{"compound": "α-aluminum oxide", "space_group": "R-3c, no. 167", "system": "Zr_Al-Cl_O, charge 0, spin 1, about C1 symmetry, nucleus: Cl with 3 Al at 2.11 to 2.26 Å and 1 Zr at 2.35 Å, part of the defect, 2.35 Å from the atom with the most spin", "method": "HSE06", "remark": "the ground state is unsure; the isotropic part lacks core polarization; in a test radical the isotropic part was over 25% off the all-electron value", "isotropic part of the ³⁵Cl hyperfine interaction [MHz]": -5.19, "³⁵Cl dipolar hyperfine constant T (A∥ = a_iso + 2T) [MHz]": 1.45}
{"compound": "4H-silicon carbide", "system": "Ti_Si-Cl_C, 4H polytype, charge +1, spin 1, on the quasi-cubic site of C and the quasi-cubic site of Si, about Cs symmetry, nucleus: Cl with 3 Si at 2.24 to 2.57 Å and 1 Ti at 2.41 Å, part of the defect, 2.41 Å from the atom with the most spin", "method": "HSE06", "remark": "the ground state is unsure; the isotropic part lacks core polarization; in a test radical the isotropic part was over 25% off the all-electron value", "isotropic part of the ³⁵Cl hyperfine interaction [MHz]": 37.3, "³⁵Cl dipolar hyperfine constant T (A∥ = a_iso + 2T) [MHz]": 0.62}
{"compound": "baddeleyite (zirconium dioxide)", "system": "Y_Zr-Cl_O, charge -1, spin 1/2, on the O site with 3 Zr at a mean 2.09 Å, about C1 symmetry, nucleus: Cl with 2 Zr at 2.44 to 2.46 Å, 3 O at 2.62 to 2.75 Å and 1 Y at 2.67 Å, part of the defect, 2.46 Å from the atom with the most spin", "method": "DD-PBE0 on HSE06 geometries", "remark": "the isotropic part lacks core polarization", "isotropic part of the ³⁵Cl hyperfine interaction [MHz]": -2.44, "³⁵Cl dipolar hyperfine constant T (A∥ = a_iso + 2T) [MHz]": -0.37}